formula, space group, system, experiment, functional, result
KCaCo2N2, P-4m2, -, -, DFT (r2SCAN), density 3.70 g/cm³; energy above competing phases 79 meV/atom; cohesive energy 3.99 eV/atom; states at Fermi level 0.39 per eV per atom
CuLi₂K₃Se₃, #115, -, -, DFT (r2SCAN), density 3.37 g/cm³; energy above competing phases 23 meV/atom; cohesive energy 3.10 eV/atom
Nb₁₁Zr₅N₄, #99, -, -, DFT (r2SCAN), density 7.98 g/cm³; energy above competing phases 34 meV/atom; cohesive energy 6.67 eV/atom; states at Fermi level 0.98 per eV per atom
IrYb, #221, -, -, DFT-PBE, density 15.64 g/cm³; energy above competing phases 148 meV/atom; cohesive energy 4.94 eV/atom; states at Fermi level 2.46 per eV per atom
antimony trifluoride, #198, -, "SbF3 (orthorhombic, Ama2): density 4.379 g/cm³ (294 K)", r2SCAN+D4, density 4.16 g/cm³; energy above competing phases 60 meV/atom
PdOs₅Re₄, #38, -, -, DFT (r2SCAN), density 20.98 g/cm³; cohesive energy 7.54 eV/atom; states at Fermi level 0.53 per eV per atom
Cu₂SrAs₄, #139, -, -, HSEsol, density 5.66 g/cm³; energy above competing phases 155 meV/atom
Be₂BO₃F, #167, -, -, DFT (r2SCAN), density 2.24 g/cm³; energy above competing phases -73 meV/atom; cohesive energy 6.32 eV/atom
PtNi₃, #62, -, -, DFT (r2SCAN), density 12.81 g/cm³; energy above competing phases 32 meV/atom; cohesive energy 4.97 eV/atom; states at Fermi level 0.73 per eV per atom
EuRbF₃, #62, -, -, DFT-PBE, density 4.62 g/cm³; energy above competing phases 13 meV/atom; cohesive energy 4.54 eV/atom; states at Fermi level 0.43 per eV per atom
MnMgO₃, #148, -, -, r2SCAN+U, density 4.37 g/cm³; energy above competing phases -17 meV/atom
Sb₃S₄I, #11, spin-paired calculation, -, r2SCAN+rVV10, density 4.72 g/cm³; cohesive energy 3.09 eV/atom
zirconium trichloride, #193, -, ZrCl3 (hexagonal): density 3 g/cm³, r2SCAN+rVV10, density 3.13 g/cm³; energy above competing phases 9 meV/atom; cohesive energy 4.59 eV/atom
Tl₃NbPo₄, #217, -, -, r2SCAN+rVV10, density 8.67 g/cm³; energy above competing phases 62 meV/atom; cohesive energy 3.14 eV/atom
barium cobaltite, #19, -, "BaCoO3 (BaNiO3 type, P63/mmc): density 6.1 g/cm³", DFT (r2SCAN), density 4.83 g/cm³; energy above competing phases 128 meV/atom; cohesive energy 4.97 eV/atom
OsCrCa₂O₆, #11, -, -, DFT (r2SCAN), density 6.24 g/cm³; energy above competing phases 26 meV/atom; cohesive energy 5.69 eV/atom